Computed values

first intermediate in the aqueous cleavage of the Si-C bond of SiF3-C6H5 (a cluster model of a low-k film, as made or after a plasma) by HF2⁻, 3 further explicit waters, etchant at 1 mol/L, associative path; at this point: adduct | B3LYP-D4/C-PCM | Si–C distance to the leaving group: 1.871 Å